Within r2SCAN+rVV10, a free-standing fluorite-type CeO₂ (Fm-3m) nanosheet with (111) faces and 6 cation layers (p(1×2) cell, clean slab) (remark: not checked against measurements) is found to have a longitudinal surface stress along the 7.67 Å edge of the surface cell (negative if compressive) of 3.59 N/m, a diagonal component of the surface stress tensor perpendicular to the 7.67 Å lattice vector (tension taken as positive) of 3.58 N/m and an absolute shear surface stress along the 7.67 Å lattice vector of 0.00 N/m.